With SevenNet-0 (machine-learned potential), we obtain for AlB2-type scandium diboride (space group #191) (+3% uniaxial strain along [0001]) an E_strained − E_unstrained of 4.500 meV/atom and a uniaxial stress (tension positive) of 4.803 GPa.
With PBEsol, we obtain for K3Br2ClF6 (space group #12) a ΔH_f of -1.80 eV per atom.
Calculations on GaAl2B2P5 (space group #160) with HSE06 yield a calculated lowest direct bandgap of 1.717 eV.
Calculations on Rb4TeSe (space group #123) with r²SCAN+D4 yield a static dielectric constant of 5.6.
With PET-OMAD-S (machine-learned potential), we obtain for CaTaGe (space group #129) a ΔH_f of -0.47 eV per atom.
With HSEsol, we obtain for ZrPt2 (space group Immm) a lowest zone-centre optic mode frequency (negative when imaginary) of 91.06 cm⁻¹.
Calculations on RhCu (space group P4mm) with r²SCAN+SOC yield a volume of 12.7 Å³/atom.
With PBEsol, we obtain for TiWPt6 (space group #187) a room-temperature resistivity of 38.6 micro-ohm cm.
Calculations on ScHf4Ti (space group #38) (+1.2% biaxial strain in the (100) plane) with PBEsol yield a density of states N(E) averaged over approximately E_F ± 0.2 eV of 0.734 states/eV per atom, an E_strained − E_unstrained of 3.595 meV/atom and a mean in-plane stress σ_∥ (positive = tensile) of 2.249 GPa.
With PBEsol, we obtain for MgSnTe2 (space group #166) (at 0.5 GPa) a lowest zone-centre optic mode frequency (negative when imaginary) of 50.47 cm⁻¹.
With OFR2, we obtain for Au2AlGaS4 (space group #82) a ΔH_f of -0.53 eV per atom.
With LDA, we obtain for MgScPdCu (space group #216) a ΔH_f of -0.53 eV per atom.